{"formula": "orthorhombic barium digermanide", "sg": "Pnma", "case": "La atom occupying a Ba lattice site (9-fold site), 1 in every 16 substituted", "xc": "HSE06 hybrid DFT", "remark": "doubtful: it includes the strain energy of another functional's geometry", "ΔE_sub [eV]": 0.31}
{"formula": "monoclinic La2Ti2SiO9", "sg": "C2/m", "case": "Sn atom occupying a Ti lattice site (site 1 of 2), 1 in every 4 substituted", "xc": "DFT (PBEsol)", "ΔE_sub [eV]": 4.98}